Simulation summary

With HSE06, we obtain for CsKS (F-43m) an average volume per atom of 40.3 Å³/atom.